beta-Cu2HgI4 in I-42m by r²SCAN+D4 → theoretical density 6.08 g/cm³, E_hull (compound itself excluded from the hull) 6 meV atom⁻¹ [measured: density = 6.116 g/cm³ (tetragonal (red))]
LiBiS2 in R-3m, No. 166 by r²SCAN+rVV10 → theoretical density 5.49 g/cm³, E_hull (compound itself excluded from the hull) -9 meV atom⁻¹, E_coh per atom 3.45 eV per atom
ScZr2Se3 in P-3m1, No. 164 by r²SCAN → theoretical density 6.28 g/cm³, E_hull (compound itself excluded from the hull) 270 meV atom⁻¹, E_coh per atom 5.21 eV per atom, DOS at E_F 0.74 per eV per atom
SrCd2As2 in P-3m1, No. 164 by r²SCAN+rVV10 → theoretical density 6.03 g/cm³, E_hull (compound itself excluded from the hull) -93 meV atom⁻¹, E_coh per atom 2.93 eV per atom
InOBr in Pmmn, No. 59 by r²SCAN+rVV10 → theoretical density 5.49 g/cm³, E_hull (compound itself excluded from the hull) -2 meV atom⁻¹, E_coh per atom 3.84 eV per atom
Zr3C2N in P-3m1 by r²SCAN → theoretical density 6.76 g/cm³, E_coh per atom 7.55 eV per atom, DOS at E_F 0.17 per eV per atom
KMgRhF6 in F-43m, no spin by rev-vdW-DF2 → theoretical density 3.67 g/cm³
SrBeSiO4 in I-4, No. 82 by r²SCAN → theoretical density 3.58 g/cm³, E_hull (compound itself excluded from the hull) 3 meV atom⁻¹, E_coh per atom 6.27 eV per atom
NaAl(SO4)2 in R-3, No. 148 by r²SCAN → theoretical density 2.88 g/cm³, E_hull (compound itself excluded from the hull) 21 meV atom⁻¹, E_coh per atom 4.77 eV per atom [measured: NaAl(SO4)2 (monoclinic, C2/m): density = 2.85 g/cm³]
Zn2Sn5P4Cl4 in P2/m, No. 10 by r²SCAN → theoretical density 4.22 g/cm³, E_hull (compound itself excluded from the hull) 148 meV atom⁻¹, E_coh per atom 2.99 eV per atom, DOS at E_F 0.25 per eV per atom
MgPdGa in Pnma, No. 62 by r²SCAN → theoretical density 6.73 g/cm³, E_hull (compound itself excluded from the hull) -10 meV atom⁻¹, E_coh per atom 3.48 eV per atom, DOS at E_F 0.29 per eV per atom
V2O5 in Cmm2, No. 35 by r²SCAN+rVV10 → theoretical density 3.55 g/cm³, E_hull (compound itself excluded from the hull) 38 meV atom⁻¹, E_coh per atom 5.91 eV per atom [measured: V2O5 (Pmmn): density = 3.357 g/cm³, cohesive energy = 5.68 eV per atom (atomization enthalpy at 298 K, from measured heats, thermochemical cycle)]
Ba2NH in P-3m1, No. 164 by r²SCAN+rVV10 → theoretical density 5.35 g/cm³, E_hull (compound itself excluded from the hull) -40 meV atom⁻¹, E_coh per atom 3.63 eV per atom
RbHTe in P4/nmm by r²SCAN+rVV10 → theoretical density 3.83 g/cm³, E_coh per atom 2.50 eV per atom
CaPdC3 in P6/mmm, No. 191 by r²SCAN → theoretical density 4.41 g/cm³, E_coh per atom 6.07 eV per atom, DOS at E_F 0.366 per eV per atom
Zr2TaCN2 in R3m by r²SCAN → theoretical density 9.35 g/cm³, E_coh per atom 7.42 eV per atom, DOS at E_F 0.24 per eV per atom